DFT results

Compound, Space group, System, Functional, Remark, Result, experiment
monoclinic AlBiS3, No. 8, -, r2SCAN+rVV10, -, exfoliation energy 29.1 meV/Å^2, -
pyrite-type MgSe2, -, -, HSE06, -, computed minimum vertical gap between the valence and conduction bands 2.86 eV; computed band-gap energy (incl. SOC) 2.62 eV, -
BaHfN2, P4/nmm, -, "HSE06 with spin-orbit coupling where it matters, averaged at 300 K, over all directions", -, HSE06 mean hole effective mass m_h* 0.65 m_e, -
monoclinic Sr4ON(111) surface, No. 10, -, r2SCAN, -, E_surf 0.37 J/m2, -
Ta3Fe4AlSb2, Imm2, "(010) surface, no spin", r2SCAN, -, workfunction 4.23 eV, -
tetragonal LaPS4, No. 142, -, r2SCAN, -, rigidity modulus 18 GPa; modulus of elasticity 46 GPa, -
tetragonal Ti5Ge3, No. 140, -, PBEsol, -, average vacancy-set energy 2.10 eV, -
tetragonal Be5Na2O6, No. 115, -, a fit to the RPA's screening (on r2SCAN's bands), -, reciprocal screening length 1.45 Å⁻¹, -
MgIr8Ga7, Pm-3m, neutral Ir vacancy, r2SCAN, -, total magnetic moment change ΔM upon vacancy formation 0.00 Bohr magnetons, -
orthorhombic CoTc3(010) surface, No. 25, -, RPBE, "on the Tc7Co side of (010), next to Co and Tc", RPBE energy of N2 fragments coadsorbed on neighboring sites -1.82 eV, -
tetragonal BiLaO, No. 129, compare: mixture, LDA against the same mixture relaxed again, -, formation energy with respect to competing phases (LDA) 25 meV per atom, -
rutile TiO2, No. 136, -, r2SCAN, -, K_0 235 GPa, "bulk modulus = 211.5 GPa (rutile, adiabatic)"
Bi4Ge5O14(CO4), Pm, -, r2SCANh, -, computed minimum vertical gap between the valence and conduction bands 4.42 eV; mass per unit volume 6.25 g/cm^3; energy above the lowest-energy combination of other phases 80 meV per atom, -
Pr23Mg4Pt7, P63mc, -, r2SCAN, 4f moments left out; the magnetic order is undecided, net magnetic moment μ 0.03 μB/atom, -
Zn2Ge3O8, P4332, (100) surface, r2SCAN, -, E_surf 1.16 J/m2, -
monoclinic Cd3O2S, No. 9, "neutral missing Cd atom, Cd-rich chemical potentials", r2SCAN, -, E_form 3.55 eV, -
monoclinic Rh31OsGe16, No. 6, -, r2SCAN, -, energy above the lowest-energy combination of other phases 24 meV per atom; atomisation energy per atom 5.42 eV atom⁻¹, -
Cd4Ti8N7, R-3m, -, r2SCAN, -, Wulff shape elongation 1; Wulff shape flatness 3.62; dominant facet family's share of the equilibrium crystal shape (ECS) area 65 %; mean surface energy of the equilibrium morphology 0.76 J/m2; E_f of a 5 nm nanoparticle -1.354 eV atom⁻¹; Wulff shape sphericity Ψ 0.67, -
tetragonal AlNdCaO4, No. 107, -, HSE06, -, mass per unit volume 5.59 g/cm^3; energy above the lowest-energy combination of other phases 10 meV per atom, "AlNdCaO4 (K2NiF4 type, I4/mmm): density = 5.52 g/cm³"
hexagonal Zr4C2PCl2(0001) surface, No. 194, -, r2SCAN, -, workfunction 4.38 eV, -
rock-salt ZrN(100) surface, No. 225, slab: large, r2SCAN, -, H adsorption energy (r2SCAN) -0.28 eV, -
tetragonal AlCuPt2(112) surface, No. 139, -, RPBE, "on (112), C next to Pt, O to Al and Cu", RPBE energy barrier for dissociative chemisorption of CO2(g) 0.78 eV; CO2 dissociation TS energy (RPBE) 0.78 eV, -
monoclinic Ga3InZn14O20, No. 10, -, HSE06, -, computed band gap E_g 2.70 eV, -
orthorhombic BiLa3N, No. 63, -, r2SCAN+rVV10, -, rigidity modulus 27 GPa; modulus of elasticity 70 GPa, -